Computed values

crystal  symmetry  case  method  result  measured
GdFe2GeC  Cmcm, #63  (1 1 2) slab  DFT-r2SCAN  adsorption energy of H by r2SCAN -0.948 eV; adsorption energy of CO by r2SCAN -2.28 eV; adsorption energy of H less that of CO by r2SCAN 1.33 eV  -
cubic perovskite BaNbO3  Pm-3m  (110) surface  DFT-r2SCAN  surface energy 1.52 J/m²  -
NdIr3Si2  Imma, #74  -  DFT-r2SCAN  energy of formation -1.03 eV per atom  -
Pd5Cd3  Cmmm  -  DFT-r2SCAN  bulk modulus 138 GPa  -
Cd16Zn8TeSe16S7  Pm, #6  -  HSEsol  theoretical band gap with spin-orbit coupling 1.71 eV; density 5.43 g/cm³; energy above competing phases 26 meV/atom  -
InGeSe3  P-31m, #162  -  HSE06 with spin-orbit coupling  theoretical band gap 1.38 eV  -
Mn2FeGaN  C2/m, #12  (1 1 -2) slab  DFT-r2SCAN  surface energy 1.67 J/m²  -
CsI4  P21/c  (111) surface  r2SCAN+rVV10  surface energy 0.17 J/m²  -
galenobismutite (PbBi2S4)  -  -  r2SCAN+rVV10  bulk modulus 34 GPa  bulk modulus = 43.9 GPa (galenobismutite, single crystal, single-crystal X-ray diffraction)
BaSeF6  R-3m, #166  -  DFT-r2SCAN  energy of formation -2.69 eV per atom  -
MgIrGa  I2_12_12_1, #24  -  DFT-r2SCAN  volume 15.9 Å³ per atom  -
ScSb3Te6  R-3m, #166  Co-for-Sb substitution  the study of a defect (r2SCAN+rVV10, along one configuration coordinate)  width of the defect's emission band at half its height, at 300 K 0.18 eV  -
Nb3AlC  Cmcm, #63  (1 3 0) slab  DFT-r2SCAN  adsorption energy of H by r2SCAN -1.351 eV  -
Li2Cd2W2O9  P-3c1  -  HSEsol  energy of formation -1.95 eV per atom  -
HfRh2Sn2  Pmmn, #59  -  DFT-r2SCAN  shear modulus 42 GPa; Young's modulus 115 GPa  -
Mn5Co3  Cmmm, #65  -  DFT-r2SCAN  energy of formation -0.16 eV per atom  -
Pt2CuSn  P4/mmm, #123  -  DFT-r2SCAN  bulk modulus 193 GPa  -
Zr4N5  C2/m, #12  -  DFT-r2SCAN  bulk modulus 217 GPa  -
YHf15Ti16Al16  P-3m1  -  DFT-r2SCAN  volume 18.3 Å³ per atom  -
Sr4OF6  P4_2/nmc, #137  -  DFT-r2SCAN  theoretical least direct gap 4.37 eV  -
La3Ni2Cu3  Cmcm, #63  -  r2SCAN+rVV10  net moment 0.00 μB per atom  -
Ba3P4  Fdd2, #43  -  r2SCAN+rVV10  net moment 0.00 μB per atom  -
cubic PbMn7O12  -  -  DFT-r2SCAN  bulk modulus 208 GPa  -
CaIn2Te4  R-3m, #166  spin-restricted  r2SCAN+rVV10  density 5.81 g/cm³; cohesive energy 3.26 eV/atom  -
Zr6ZnTe2  P-62m, #189  -  DFT-r2SCAN  energy of formation -0.61 eV per atom  -
LiUNbO6  P21/c  -  DFT-r2SCAN  net moment 0.00 μB per atom  -
LaMoO5  P2_1/c, #14  -  DFT-HSE06  theoretical band gap 3.73 eV  -
Cr5Rh  P4/mmm, #123  -  DFT-r2SCAN  theoretical band gap 0.00 eV  -
ordered CsSe0.5S0.5  P2_1/c, #14  (0 0 1) slab  DFT-r2SCAN  surface energy 0.17 J/m²  -
CaBe2N2  P-3m1, #164  -  TASK  theoretical excess of the least direct gap over the band gap in TASK 1.08 eV  -
Y2AgS  Cmcm  -  r2SCAN+rVV10  shear modulus 33 GPa; Young's modulus 88 GPa  -
LiGa3As2Se2  P-4m2, #115  -  DFT-HSE06  theoretical least direct gap 1.72 eV  -